Task: estimate the PBEsol result for the iridium palladium silicide IrPdSi (F-43m, no. 216).
Answer: formation energy from the elements -0.6 eV/atom

Q: What does LDA give for Sc3Ag2Zn (P4/mmm)?
A: The formation energy from the elements is -0.3 eV/atom.

Q: What does MACE-MPA-0 (machine-learned potential) give for Sr2PtAl2Ga (P-6m2)?
A: The formation energy from the elements is -0.6 eV/atom.

Q: What does HSE06 give for NiAg (R-3m)?
A: The formation energy from the elements is 0.2 eV/atom.

Q: What does HSE06 give for GaIn3N3Sb (R3m, no. 160)?
A: The formation energy from the elements is 0.2 eV/atom.

Task: estimate the PBEsol result for the rubidium zirconium bromide Rb2ZrBr6 (I4/m, no. 87).
Answer: formation energy from the elements -1.8 eV/atom

Q: What does PBEsol give for cubic antiperovskite Ba3OSn?
A: The formation energy from the elements is -1.5 eV/atom.

Task: estimate the MS2 result for GaB2NP2 (P3m1) (remark: doubtful: it includes the strain energy of another functional's geometry).
Answer: formation energy from the elements -0.5 eV/atom

Task: estimate the r2SCAN result for the magnesium tantalum niobium nitride Mg4TaNbN6 (Cm, no. 8).
Answer: formation energy from the elements -1.2 eV/atom

Q: What does r2SCAN give for Al3GaIn2P4Sb2 (Cm, no. 8)?
A: The formation energy from the elements is -0.4 eV/atom.

Task: estimate the PBEsol result for the titanium tungsten carbide Ti2W2C3 (I4/mmm, no. 139).
Answer: formation energy from the elements -0.5 eV/atom

Task: estimate the r2SCAN result for the aluminum lead oxide AlPbO3 (P-31m, no. 162).
Answer: formation energy from the elements -2.0 eV/atom

Q: What does HSE06 give for rammelsbergite (nickel diarsenide) (Pnnm, no. 58) (remark: doubtful: it includes the strain energy of another functional's geometry)?
A: The formation energy from the elements is -0.3 eV/atom.

Q: What does r2SCAN give for the sodium yttrium tungsten oxide NaYW2O8 (I-4, no. 82)?
A: The formation energy from the elements is -2.7 eV/atom.

Task: estimate the LDA result for K2H2Te (C2/c).
Answer: formation energy from the elements -0.7 eV/atom

Task: estimate the r²SCAN+D3(BJ) result for BiSbTe5 (Cm, no. 8).
Answer: formation energy from the elements 0.0 eV/atom

Task: estimate the PBEsol result for the cobalt titanium silicide Co2TiSi2 (I4/mmm, no. 139).
Answer: formation energy from the elements -0.7 eV/atom

Task: estimate the HSE06 result for Mg4Pt3AuGa2 intermetallic (C2, no. 5).
Answer: formation energy from the elements -0.8 eV/atom

Q: What does MACE-MPA-0 (machine-learned potential) give for Ba2Au2SnAs (P-6m2)?
A: The formation energy from the elements is -0.8 eV/atom.

Q: What does r2SCAN give for CaMg2NSb (P4/mmm, no. 123)?
A: The formation energy from the elements is -0.9 eV/atom.

Task: estimate the MS1 result for Nb2Rh4ZnHg (Cmmm).
Answer: formation energy from the elements -0.4 eV/atom

Task: estimate the HSE06 result for LaPdP (F-43m).
Answer: formation energy from the elements -1.2 eV/atom

Q: What does SCAN give for HfAuAl intermetallic (F-43m, no. 216) (remark: doubtful: it includes the strain energy of another functional's geometry)?
A: The formation energy from the elements is -0.8 eV/atom.

Task: estimate the PBEsol result for Cd2Pb2S3Se (Pmm2, no. 25).
Answer: formation energy from the elements -0.4 eV/atom